Calculated properties

HSE06 hybrid DFT predicts that a neutral Cd_i center in K2CdAsH in P21/m (30 atoms per supercell, pure elements as reference) has a defect formation energy of 1.8 eV.

HSE06 hybrid DFT gives Pb3S2Se in P21/m an E_form of -0.6 eV atom⁻¹.

MACE-MPA-0 (machine-learned potential) gives a neutral Si_Ni center in lanthanum nickel copper silicide La2NiCuSi4 in Amm2 (32 atoms per supercell, pure elements as reference) a defect formation energy of 1.3 eV.

BLYP predicts that a neutral V_Se center in cesium magnesium silver selenide CsMgAgSe2 in C2/m (30 atoms per supercell, pure elements as reference) (remark: doubtful: it includes the strain energy of another functional's geometry) has a defect formation energy of 2.4 eV.